rutile MgF<sub>2</sub>, S substituting for F (SF), substitution level 1/16 by DFT-PBEsol => lattice parameter a 4.761 Å, unit-cell parameter c 3.106 Å, average bond length at the dopant site (3 nearest neighbors) 2.360 Å, relative variation of the volume per atom 6.730 %